DFT results

- slab of Si(110) whose top-layer atoms are each capped with one H, etch step (*Si)SiF3 + HF(g) + NH3(g) → *SiH + NH3(g) + SiF4(g) (HF breaking the last Si-Si back bond, with NH3 as the proton's relay; once the site has reacted with 2 HF), 1.25 nm² cell: transition-state theory on HSE06-D3(BJ)//r2SCAN+rVV10 with a CCSD(T) cluster correction (remark: r2SCAN+rVV10 missed its lab check on barriers) log10 of the rate constant of crossing the barrier in s⁻¹ (from an intermediate, 25 °C) 6.5, log10 of the rate constant of crossing the barrier in s⁻¹ (from an intermediate, 250 °C) 9.7, log10 of the rate constant of crossing the barrier in s⁻¹ (from an intermediate, 600 °C) 11.3
- otherwise H-covered Si/Ge(001)-(2×1) with 1 ML Si, reaction Cl* + H* → HCl(g) (recombinative desorption) at neighbouring atoms of two dimers in one row (Si-Cl and Si-H), 2.56 nm² cell: transition-state theory on HSE06-D3(BJ)//r2SCAN+rVV10 with a ωB97M-V cluster correction (remark: r2SCAN+rVV10 missed its lab check on barriers; a state with two lone dangling bonds may have a lower, spin-polarized form; the products lie above the transition state; the saddle may be that of another motion) log10 of the rate constant of crossing the barrier in s⁻¹ (300 °C) -14.1, log10 of the rate constant of crossing the barrier in s⁻¹ (400 °C) -10.0, log10 of the rate constant of crossing the barrier in s⁻¹ (500 °C) -7.0
- α-cristobalite SiO2(101) with 4.9 single silanols per nm², reaction O-AlMe2* + H2O + H2O → O-AlMe(OH)* + CH4 + H2O (co-reactant's ligand exchange; following O-H* + AlMe3 → O-AlMe2* + CH4; the grafted Al is bonded to one O and one OH of the surface), 1.63 nm² cell: transition-state theory on rev-vdW-DF2//r2SCAN+rVV10 (remark: r2SCAN+rVV10 missed its lab check on barriers; other bonds change too) log10 of the rate constant of crossing the barrier in s⁻¹ (from the adsorbed state, 100 °C) 6.0, log10 of the rate constant of crossing the barrier in s⁻¹ (from the adsorbed state, 200 °C) 7.5, log10 of the rate constant of crossing the barrier in s⁻¹ (from the adsorbed state, 300 °C) 8.4, log10 of the rate constant of crossing the barrier in s⁻¹ (from the adsorbed state, 400 °C) 9.1
- (0001)-oriented α-Al2O3 with a hydroxylated surface, 15.3 bridge-bonded OH per nm², reaction O-H* + W(NtBu)2(NMe2)2 → O-W(NtBu)2(NMe2)* + HNMe2 (first ligand exchange), 1.37 nm² cell: transition-state theory on rev-vdW-DF2//r2SCAN+rVV10 (remark: r2SCAN+rVV10 missed its lab check on barriers; a lower path may exist) log10 of the rate constant of crossing the barrier in s⁻¹ (from the adsorbed state, 100 °C) 2.5, log10 of the rate constant of crossing the barrier in s⁻¹ (from the adsorbed state, 200 °C) 4.4, log10 of the rate constant of crossing the barrier in s⁻¹ (from the adsorbed state, 300 °C) 5.6, log10 of the rate constant of crossing the barrier in s⁻¹ (from the adsorbed state, 400 °C) 6.4
- clean Si(001)-(2×1) with one top-layer C neighbour that is not bonded to the reaction site, at the nearest like site, reaction GeH4(g) → GeH3* + H* (dissociative adsorption) at the two atoms of one dimer (bare Si and bare Si), 2.36 nm² cell: transition-state theory on rev-vdW-DF2//r2SCAN+rVV10 (remark: r2SCAN+rVV10 missed its lab check on barriers) log10 of the rate constant of crossing the barrier in s⁻¹ (from the adsorbed state, 800 °C) 10.8, log10 of the rate constant of crossing the barrier in s⁻¹ (from the adsorbed state, 1000 °C) 11.0
- clean Si(001)-(2×1) with a top layer of Ge, reaction Ga (second layer) + Ge (top layer) → Ga (top layer) + Ge (second layer) (direct exchange between the top two layers; the two bonded atoms swap places directly, with no adatom or vacancy to help), 2.36 nm² cell: transition-state theory on HSE06-D3(BJ)//r2SCAN+rVV10 (remark: not checked against measurements; its electronic state is in doubt) log10 of the rate constant of crossing the barrier in s⁻¹ (from an intermediate, 400 °C) 5.3, log10 of the rate constant of crossing the barrier in s⁻¹ (from an intermediate, 600 °C) 7.2, log10 of the rate constant of crossing the barrier in s⁻¹ (from an intermediate, 800 °C) 8.3, log10 of the rate constant of crossing the barrier in s⁻¹ (from an intermediate, 1000 °C) 9.1
- Cl-covered Al(111) (0.9 Cl atoms per nm² on the terrace), etch step *AlCl2 + *Cl → AlCl3(g) (the Al is an adatom, and takes Cl from the terrace), 1.10 nm² cell: transition-state theory on RPBE//r2SCAN+rVV10 (remark: not checked against measurements; the products lie above the transition state) log10 of the rate constant of crossing the barrier in s⁻¹ (25 °C) 11.0, log10 of the rate constant of crossing the barrier in s⁻¹ (250 °C) 11.6, log10 of the rate constant of crossing the barrier in s⁻¹ (600 °C) 12.0
- H-covered GaN(0001), reaction GaCH3(g) + H* → GaH(CH3)* (insertion in a surface bond) at a surface Ga atom, H on three top atoms in four, 1.05 nm² cell: transition-state theory on HSE06-D3(BJ)//r2SCAN+rVV10 (remark: not checked against measurements) log10 of the rate constant of crossing the barrier in s⁻¹ (from the adsorbed state, 700 °C) 4.9, log10 of the rate constant of crossing the barrier in s⁻¹ (from the adsorbed state, 900 °C) 6.3, log10 of the rate constant of crossing the barrier in s⁻¹ (from the adsorbed state, 1100 °C) 7.3
- β-Si3N4(0001) substrate with reactive-site densities of 6.0 NH2/nm² and 6.0 NH/nm², reaction N-H* + SiMe3Cl → N-SiMe3* + HCl (first ligand exchange), 1.50 nm² cell: transition-state theory on ωB97M-V//r2SCAN+rVV10 with a CCSD(T) cluster correction (remark: r2SCAN+rVV10 missed its lab check on barriers) log10 of the rate constant of crossing the barrier in s⁻¹ (from the adsorbed state, 300 °C) 2.4, log10 of the rate constant of crossing the barrier in s⁻¹ (from the adsorbed state, 400 °C) 3.6
- clean AlN(11-20), reaction Si (adatom) + Al (top layer) → Si (top layer) + Al (adatom) (an adatom's exchange into the top layer), 1.07 nm² cell: transition-state theory on HSE06-D3(BJ)//r2SCAN+rVV10 (remark: not checked against measurements; its electronic state is in doubt) log10 of the rate constant of crossing the barrier in s⁻¹ (1100 °C) 7.1, log10 of the rate constant of crossing the barrier in s⁻¹ (1350 °C) 8.1, log10 of the rate constant of crossing the barrier in s⁻¹ (1600 °C) 8.8
- Si(001)-(2×1)-Cl surface with the in-plane lattice strained −3.0% from its unstrained value, reaction Sn (second layer) + Si (top layer) → Sn (top layer) + Si (second layer) (direct exchange between the top two layers; the two bonded atoms swap places directly, with no adatom or vacancy to help), 2.22 nm² cell: transition-state theory on HSE06-D3(BJ)//r2SCAN+rVV10 (remark: not checked against measurements) log10 of the rate constant of crossing the barrier in s⁻¹ (400 °C) -5.4, log10 of the rate constant of crossing the barrier in s⁻¹ (600 °C) -1.1, log10 of the rate constant of crossing the barrier in s⁻¹ (800 °C) 1.7, log10 of the rate constant of crossing the barrier in s⁻¹ (1000 °C) 3.6
- hydroxylated anatase TiO2(001) surface with a terminal OH density of 4.7 nm⁻², reaction (O)2TiCl2* + H2O → (O)2TiCl(OH)* + HCl (co-reactant's ligand exchange; following O-H* + TiCl4 → O-TiCl3* + HCl and then O-H* + O-TiCl3* → (O)2TiCl2* + HCl; the grafted Ti is bonded to two O of the surface), 1.28 nm² cell: transition-state theory on r2SCAN+rVV10 (remark: this method missed its lab check on barriers; the products lie above the transition state) log10 of the rate constant of crossing the barrier in s⁻¹ (from the adsorbed state, 300 °C) 7.8, log10 of the rate constant of crossing the barrier in s⁻¹ (from the adsorbed state, 400 °C) 8.5
- (100) facet of HfF4, ligand transfer F* + AlCl(CH3)2 → Cl* + AlF(CH3)2, which hands Cl to a top Hf atom (originally bonded to 6 F), 1.52 nm² cell: transition-state theory on RPBE//r2SCAN+rVV10 (remark: r2SCAN+rVV10 missed its lab check on barriers; a higher saddle may lie on the way; a lower path may exist; the products lie above the transition state) log10 of the rate constant of crossing the barrier in s⁻¹ (from the adsorbed state, 150 °C) 10.6, log10 of the rate constant of crossing the barrier in s⁻¹ (from the adsorbed state, 250 °C) 11.0, log10 of the rate constant of crossing the barrier in s⁻¹ (from the adsorbed state, 350 °C) 11.2
- clean silicon (001) 2×1 surface with one gallium atom just beneath the site, reaction PH3(g) → PH2* + H* (dissociative adsorption) at the two atoms of one dimer (bare Si and bare Si), 2.36 nm² cell: transition-state theory on rev-vdW-DF2//r2SCAN+rVV10 (remark: r2SCAN+rVV10 missed its lab check on barriers; the adsorbed state is at another site) log10 of the rate constant of crossing the barrier in s⁻¹ (from the adsorbed state, 400 °C) 7.5, log10 of the rate constant of crossing the barrier in s⁻¹ (from the adsorbed state, 600 °C) 8.6, log10 of the rate constant of crossing the barrier in s⁻¹ (from the adsorbed state, 800 °C) 9.4, log10 of the rate constant of crossing the barrier in s⁻¹ (from the adsorbed state, 1000 °C) 9.9
- unpassivated, adsorbate-free Ge(001) surface, 2×1, reaction AsH2C(CH3)3(g) → AsHC(CH3)3* + H* (dissociative adsorption) at neighbouring atoms of two dimers in one row (bare Ge and bare Ge), 2.56 nm² cell: transition-state theory on RPBE//r2SCAN+rVV10 (remark: r2SCAN+rVV10 missed its lab check on barriers) log10 of the rate constant of crossing the barrier in s⁻¹ (from the adsorbed state, 300 °C) 7.5, log10 of the rate constant of crossing the barrier in s⁻¹ (from the adsorbed state, 400 °C) 8.3, log10 of the rate constant of crossing the barrier in s⁻¹ (from the adsorbed state, 500 °C) 8.9
- otherwise H-covered AlN(0001)-2×2 with N adatoms, reaction NH2* + H* → NH3(g) (recombinative desorption) at an adatom and the nearest rest atom (N-H and Al-NH2), 1.00 nm² cell: transition-state theory on HSE06-D3(BJ)//r2SCAN+rVV10 (remark: r2SCAN+rVV10 missed its lab check on barriers; the products lie above the transition state) log10 of the rate constant of crossing the barrier in s⁻¹ (1100 °C) 5.0, log10 of the rate constant of crossing the barrier in s⁻¹ (1350 °C) 6.2, log10 of the rate constant of crossing the barrier in s⁻¹ (1600 °C) 7.0
- clean silicon (001) 2×1 surface under an equibiaxial in-plane strain of +1.5%, reaction In (second layer) + Si (top layer) → In (top layer) + Si (second layer) (direct exchange between the top two layers; the two bonded atoms swap places directly, with no adatom or vacancy to help), 2.44 nm² cell: transition-state theory on r2SCAN+rVV10 (remark: not checked against measurements) log10 of the rate constant of crossing the barrier in s⁻¹ (400 °C) 4.2, log10 of the rate constant of crossing the barrier in s⁻¹ (600 °C) 6.3, log10 of the rate constant of crossing the barrier in s⁻¹ (800 °C) 7.6, log10 of the rate constant of crossing the barrier in s⁻¹ (1000 °C) 8.5
- otherwise clean Si(001)-(2×1) with one subsurface As atom directly below the reaction site, reaction H* + H* → H2(g) (recombinative desorption) at the two atoms of one dimer (Si-H and Si-H), 2.36 nm² cell: transition-state theory on RPBE//r2SCAN+rVV10 (remark: r2SCAN+rVV10 missed its lab check on barriers) log10 of the rate constant of crossing the barrier in s⁻¹ (400 °C) -4.4, log10 of the rate constant of crossing the barrier in s⁻¹ (600 °C) -0.3, log10 of the rate constant of crossing the barrier in s⁻¹ (800 °C) 2.3, log10 of the rate constant of crossing the barrier in s⁻¹ (1000 °C) 4.1
- Cl-covered W(110) (0.9 Cl atoms per nm² on the terrace), etch step *WO2 + *Cl → WO2Cl(g) (the W is an adatom, and takes Cl from the terrace), 1.13 nm² cell: transition-state theory on RPBE//r2SCAN+rVV10 (remark: not checked against measurements; a higher saddle may lie on the way; the products lie above the transition state) log10 of the rate constant of crossing the barrier in s⁻¹ (25 °C) -4.9, log10 of the rate constant of crossing the barrier in s⁻¹ (250 °C) 2.7, log10 of the rate constant of crossing the barrier in s⁻¹ (600 °C) 6.8
- (10-10) surface of fluorinated wurtzite-type ZnO, 11.9 F atoms/nm², ligand transfer F* + SiCl(CH3)3 → Cl* + SiF(CH3)3, which hands Cl to a top Zn atom (originally bonded to 4 F and 1 O), 1.34 nm² cell: transition-state theory on ωB97M-V//r2SCAN+rVV10 (remark: r2SCAN+rVV10 missed its lab check on barriers; the surface is metastable, as it has a lower form) log10 of the rate constant of crossing the barrier in s⁻¹ (from the adsorbed state, 150 °C) 4.7, log10 of the rate constant of crossing the barrier in s⁻¹ (from the adsorbed state, 250 °C) 6.2, log10 of the rate constant of crossing the barrier in s⁻¹ (from the adsorbed state, 350 °C) 7.2
- hydroxylated m-ZrO2(001), OH_br density = 7.5 nm⁻² (br = bridging), reaction O-H* + AlEt3 → O-AlEt2* + C2H6 (first ligand exchange), 1.07 nm² cell: transition-state theory on HSE06-D3(BJ)//r2SCAN+rVV10 (remark: r2SCAN+rVV10 missed its lab check on barriers) log10 of the rate constant of crossing the barrier in s⁻¹ (from the adsorbed state, 100 °C) 9.0, log10 of the rate constant of crossing the barrier in s⁻¹ (from the adsorbed state, 200 °C) 9.7, log10 of the rate constant of crossing the barrier in s⁻¹ (from the adsorbed state, 300 °C) 10.2, log10 of the rate constant of crossing the barrier in s⁻¹ (from the adsorbed state, 400 °C) 10.5
- clean Si(001)-2×1, with its top layer of Ge, reaction S (adatom) + Ge (top layer) → S (top layer) + Ge (adatom) (an adatom's exchange into the top layer), 2.36 nm² cell: transition-state theory on rev-vdW-DF2//r2SCAN+rVV10 (remark: not checked against measurements; a spin crossing wasn't calculated; its electronic state is in doubt) log10 of the rate constant of crossing the barrier in s⁻¹ (400 °C) 7.8, log10 of the rate constant of crossing the barrier in s⁻¹ (600 °C) 9.0, log10 of the rate constant of crossing the barrier in s⁻¹ (800 °C) 9.8, log10 of the rate constant of crossing the barrier in s⁻¹ (1000 °C) 10.4
- clean (110) face of AlAs, reaction Sb (adatom) + As (top layer) → Sb (top layer) + As (adatom) (an adatom's exchange into the top layer), 1.36 nm² cell: transition-state theory on HSE06-D3(BJ)//r2SCAN+rVV10 (remark: not checked against measurements; a lower path may exist) log10 of the rate constant of crossing the barrier in s⁻¹ (400 °C) 1.9, log10 of the rate constant of crossing the barrier in s⁻¹ (550 °C) 3.8, log10 of the rate constant of crossing the barrier in s⁻¹ (700 °C) 5.2
- amorphous InGaZnO4 with a surface OH concentration of 6.9 per nm², reaction O-SiH2(NEt2)* + H2O → O-SiH2(OH)* + HNEt2 (co-reactant's ligand exchange; following O-H* + SiH2(NEt2)2 → O-SiH2(NEt2)* + HNEt2; the grafted Si is bonded to one O of the surface), 1.16 nm² cell: transition-state theory on ωB97M-V//r2SCAN+rVV10 (remark: r2SCAN+rVV10 missed its lab check on barriers; a lower path may exist; one patch of a glass that a learned potential made) log10 of the rate constant of crossing the barrier in s⁻¹ (from the adsorbed state, 300 °C) 4.0, log10 of the rate constant of crossing the barrier in s⁻¹ (from the adsorbed state, 400 °C) 5.1